Calculated properties

Calculations on an O vacancy near the interface of SiO2 on the polar faces of 4H-SiC (0.7 Å into the amorphous SiO2 from interface 2, the C face, (000-1), of 4H-SiC against SiO2) with HISS (remark: one site in one model; one charge is only metastable; the same calculation in HSE06 missed its lab check) yield an E(+1/0) − E_V in terms of the 4H-SiC valence band edge of -0.26 eV and an E(0/-1) − E_V in terms of the 4H-SiC valence band edge of 4.42 eV.

With HISS, we obtain for the point defect Rh(Ga) in beta-Ga2O3 (space group C2/m) (on the Ga site with 6 O neighbours at a mean 2.00 Å, net spin 1 μB at charge +1 and 0 μB at charge 0) (remark: the host also self-traps holes; such values missed their lab check) a 0 K emission peak width (FWHM) for capture of a VBM hole by the 0 charge state of 0.53 eV.

Calculations on a Zn atom (neighbours O at 1.93, 1.97 and 2.00 Å; H at 1.68 Å; nearest metal Zn at 2.77 Å; 1.68 Å from the defect) at an O vacancy holding one H (charge +1; as H on metal; the missing O was bonded to 1 In and 2 Zn; nearest metals Zn at 1.7 Å, Zn at 1.9 Å, In at 2.2 Å, Zn at 3.3 Å and Zn at 3.5 Å) in amorphous oxide of In and Zn in the atomic ratio 1:1 with LAK ΔSCF on r2SCAN geometries (remark: not checked against measurements; a learned potential made the glass; without the cell's charged background, about 0.2 eV higher per unit of positive charge) yield a XPS chemical shift ΔE_b of the Zn 2p level relative to its mean in the defect-free film of 0.99 eV.

With PBEsol, we obtain for an isolated Ni adatom at the A step of stepped Ti(0001) (square microfacet) (remark: the same calculation in r2SCAN+rVV10 missed its lab check on barriers; the program warned about an electronic state) a migration barrier on the upper terrace, by hopping of 0.226 eV, a descent saddle-point energy for the hop mechanism, relative to the upper-edge adsorption site of 1.320 eV and an E_ex for descent of the step (from the upper edge) of 0.394 eV.

With PBEsol ΔSCF on r2SCAN geometries, we obtain for the S(N)-Ge(Al) associate in wurtzite AlN (space group P6_3mc) (charge 0, atom: Ge with 3 N at 2.00 Å, 2 Al at 2.47 to 2.48 Å and 1 S at 2.49 Å, part of the defect) (remark: such values missed their lab check) a Ge 2p XPS chemical shift vs. Ge on the Al site (q = +1) of -2.07 eV.

Calculations on adsorbed CF3COOH on a bare monoclinic ZrO2 (-111) surface (coverage 0.75 per nm², intact) with RPBE-D3//r2SCAN+rVV10 (remark: not checked against measurements; at best metastable, as a reacted form is lower in r2SCAN+rVV10; a bond of the surface opens) yield an adsorption energy E_ads (negative = exothermic) of -1.39 eV.

With PBEsol ΔSCF on r2SCAN geometries, we obtain for an O atom (bonded to 1 Ti at 1.97 Å and 2 Zr at 2.09 to 2.10 Å; 0.4 Å from the defect's centre; 2.0 Å into the amorphous ZrO2 from the electrode's outer plane) at an O vacancy (2.0 Å into the amorphous ZrO2 from the electrode's outer plane) in a stack of TiN(001)/a-ZrO2/TiN(001) stack with 5.2 extra O atoms per nm² (remark: atoms' shifts narrowly missed their lab check; one small model of the interface; includes a wider rearrangement of the stack; atoms move off their sites; the defect has rebonded away from its first site) an O 1s core-level shift relative to the same atom in the defect-free structure of 0.69 eV, an O 1s chemical shift due to initial-state effects, relative to the same atom in the defect-free system of 0.50 eV and a contribution of final-state screening to the oxygen 1s XPS shift compared with the same atom without the defect of 0.19 eV.

With r2SCAN, we obtain for the point defect Mn(i) in θ-Al2O3 (in the lowest form on its migration path) (remark: the supercell may bias an open shell's anisotropy; not checked against measurements) a lowest principal value of the defect elastic dipole, q = +2, Fermi energy at the valence-band maximum (expansion positive) of 6.7 eV, an intermediate principal value of the force dipole tensor (elastic dipole, positive for dilation of the crystal) in the +2 charge state, E_F at the valence band top of 20.9 eV and an elastic dipole tensor, max. principal value (q = +2, E_F at VBM, > 0 for expansion) of 34.2 eV.

With DD-RSH-CAM, we obtain for the point defect Fe(Y) in Al5Y3O12 garnet (remark: this method missed its lab check on levels) a no-phonon line energy for hole trapping by the defect in charge state -1 of 4.52 eV, an E_rel (h⁺ capture at q = -1) of 1.37 eV, a mean phonon energy ħω for hole capture at q = -1 of 63 meV, a lower-bound Huang-Rhys factor for capture of a hole by the defect with charge -1 of 21.6, a classical activation barrier to radiationless hole capture at a centre of charge -1 of 1.83 eV and a luminescence band maximum for radiative capture of a hole by the defect with charge -1 of 3.16 eV.

With ωB97M-V/SMD//B3LYP-D4, we obtain for Ga-N bond breaking by HF2⁻(aq) in GaN modeled as a GaCl2(H2O)-NHGa(OH)2(H2O) cluster (3 further explicit waters, etchant at 1 mol/L, a path on which the metal first binds the new group) (remark: this method missed its lab check; includes the metal's uptake of water; the metal may hold too few waters; forms with a further bridge, which can be much lower, were left out) a G_rel of the reactant complex (RC) at 25 °C, with the infinitely separated reactants set to zero of 0.6 kJ mol⁻¹, a G(TS1) − G(separated reactants) for Ga–F formation at 25 °C of 17.1 kJ mol⁻¹, a ΔG for forming the first intermediate, with the bond unbroken and a new non-water ligand on the metal, from the separate reactants at 25 °C of -9.9 kJ mol⁻¹, a Gibbs free energy change from the free reactants to the second transition state (formation of the Ga–F bond and 2 hydrogen transfers) at 25 °C of 4.5 kJ mol⁻¹, a ΔG of the second intermediate vs. separated reactants (bond intact, new ligand other than H2O on the metal, 25 °C) of -20.4 kJ mol⁻¹ and a G(TS3, Ga-N breaking) − ΣG(isolated reactants) at 25 °C of 31.0 kJ mol⁻¹.

Calculations on an ordered monolayer of the phosphonic acid C6H7O3P (R-PO(OH)2 → RPO3* + H2, R = phenyl) on clean Ag(111) single-crystal surface with BEEF-vdW on rev-vdW-DF2 geometries (remark: this kind of calculation missed its lab check) yield an energetically most favorable coverage on a per-molecule basis (out of 3.47, 3.97 and 4.63) of 3.47 molecules/nm².

Calculations on the reaction O-Zr(NEtMe)2(OH)* + H2O → O-Zr(NEtMe)(OH)2* + HNEtMe (co-reactant's ligand exchange; following O-H* + Zr(NEtMe)4 → O-Zr(NEtMe)3* + HNEtMe and then O-Zr(NEtMe)3* + H2O → O-Zr(NEtMe)2(OH)* + HNEtMe; the grafted Zr is bonded to one O and one OH of the surface) on α-cristobalite SiO2(101) with 4.9 single silanols per nm² (1.63 nm² cell) with rev-vdW-DF2//r2SCAN+rVV10 (remark: r2SCAN+rVV10 missed its lab check on barriers) yield a forward barrier from the adsorbed state of 0.34 eV, a barrier height measured from the separated reactants of -0.47 eV, a reverse barrier from the adsorbed products of 0.99 eV and an overall energy barrier including desorption (largest rise from any state to a subsequent one) of 0.86 eV.

Calculations on AB-type thermal ALD of Rh on Rh(111) (A = [RhCl(PF3)2]2, B = HCOOH) (doses: 10 Pa for 2 s then 100 Pa for 10 s, with 5 s purges) with a mean-field microkinetic model on optB88-vdW//rev-vdW-DF2 (worse than guessing on published processes) (remark: this model missed its lab check; unlimited, CVD-like growth from an endless supply of gas, with solid Rh2P favoured; not yet steady) yield a net Rh loading per cycle at T = 400 °C of 2.2 atoms/nm².

With RPBE//rev-vdW-DF2, we obtain for the reaction Ru(C2H5)Cp(CO)2* → Ru(C2H5)(CO)2* + (Cp)* on Ru(0001) precovered with 10.1 H per nm² (1.59 nm² cell) (remark: the barrier may be too high, as the path starts above the reactants' lowest state; the search may have missed a lower arrangement of the layer; DFT didn't follow the whole path) a reaction barrier measured from the adsorbed reactant of 1.48 eV and an E_TS relative to the gas-phase reactant of 1.51 eV.

Calculations on a Cl atom (bonded to B) of intact adsorbed BCl3 on clean β-Si3N4(10-10) surface (coverage 0.76 per nm²) with HSE06 ΔSCF on r2SCAN+rVV10 geometries (remark: its lab check passed, but had no case like this; at best metastable, as a reacted form is lower; a bond of the surface opens) yield a Cl 2p3/2 core ionization energy (relative to the vacuum level of the surface with no adsorbate, calibrated using one experimental peak) of 206.35 eV.

With r2SCAN+rVV10, we obtain for an individual Pt atom on the (100) surface of W (remark: this method missed its lab check on barriers; the slab's magnetism may be an artefact) a surface migration energy by the hopping mechanism, second easiest direction of 0.888 eV and an adatom–surface atom exchange barrier, E_ex of 1.379 eV.